Computed values

We ran GGA-PBE on Ge2SnN4 [I-42d] (remark: doubtful) and found that its mh* (harmonic average over directions) is 2.132 m_0.
When neutral Va_{O} in a sheet of IrO2 (36-atom cell) is calculated with r²SCAN, the height difference Δz between the highest and lowest atoms is 1.906 Å, the avg. 1NN radial relaxation around the defect (+ outward, − inward) is -0.169 Å and the greatest distance moved by any host atom is 0.181 Å.
We ran optB88-vdW on a two-dimensional (2D) nanosheet of alpha-SnO (1 layer) and found that its cleaving energy is 0.5 J/m2.
When the (001) surface of MnFeAl2Sn2 [P-4m2] (6.0 Å film) is calculated with GGA-PBE, the electronic density of states near the Fermi level (within about 0.2 eV) is 0.796 states/eV per atom, the spin polarization around the Fermi energy is -31.92 % and the maximum atom-resolved spin moment is 2.405 Bohr magnetons.
We ran GGA-PBEsol on a neutral O vacancy (next to 3 Ga and 1 Zn) in MgZnGa4O8 [F-43m] (28-atom cell, from the pure elements) and found that its defect formation enthalpy ΔHf is 5.0 eV.
When neutral C_{i} in diamond (C) (32-atom cell) is calculated with GGA-PBE, the net spin magnetisation per cell is 2 Bohr magnetons and the maximum atom-resolved spin moment is 0.256 Bohr magnetons.
We ran r²SCAN on the (10-11) surface of ilmenite-type NaNbO3 [R-3] (8.9 Å film) (remark: doubtful: it includes the strain energy of another functional's geometry) and found that its surface energy γ is 0.7 J/m2.
We ran DFT-LDA on a two-dimensional (2D) nanosheet of rhombohedral Ge2MnTe4 [R3m] (1 layer) (remark: doubtful: it includes the strain energy of another functional's geometry) and found that its ΔHf is 0.0 eV per atom.
When a two-dimensional (2D) nanosheet of HfTiSiGeTe8 is calculated with r²SCAN, the ΔE_mix vs. isostructural 2D HfTiGe2Te8 and 2D HfTiSi2Te8 is 0.903 meV per atom.
We ran HSE06+D3(BJ) on trigonal MgZn3S3Te [P3m1] and found that its theoretical largest spacing between adjacent energy levels near the Fermi level is 1.362 eV and its theoretical gap between the highest occupied and lowest unoccupied levels is 1.362 eV.
We ran PBE+rVV10L on a (001) film of Mg2ZnO3 (about 9 Å thick ({110} on the underlying cubic axes), with Ca for the outermost Mg) and found that its electron affinity is 1.7 eV.
When the (11-20) surface of InGaPAs [P3m1] (8.1 Å film) is calculated with GGA-PBE, the theoretical electronic band gap is 1.5 eV.
We ran DFT-LDA on the (110) surface of cubic Fe3Al [Fm-3m] (8.1 Å film) and found that its electron work function is 5.0 eV.
We ran DFT-LDA on the (110) surface of orthorhombic Fe2PtPd [Pmmm] (6.5 Å film) (remark: doubtful: it includes the strain energy of another functional's geometry) and found that its surface energy γ is 2.2 J/m2.
We ran GGA-PBE on the (100) surface of TaNbN [P4/nmm] (6.3 Å film) and found that its electron work function is 3.6 eV.
We ran PET-OMat-S (machine-learned potential) on the (100) surface of tetragonal LaNi2P2 [I4/mmm] (8.0 Å film) and found that its surface energy γ is 1.0 J/m2.